First-principles data

We ran rev-vdW-DF2//r2SCAN+rVV10 on the etch step (*O)SiF3 + COF2(g) → *OCOF + SiF4(g) (COF2 breaking the last Si-O back bond; once the site has reacted with 1 HF) on hydroxylated α-quartz SiO<sub>2</sub>(0001) (9.7 geminal silanols/nm²) (1.44 nm² cell) (remark: not checked against measurements; includes a rearrangement after desorption) and found that its desorption energy of the gaseous product is -0.31 eV.